Computed values

Compound, Symmetry, Functional, V/N [Å³ per atom]
tetragonal ZnLiRbSe₂, I4̄m2, PBEsol, 23.6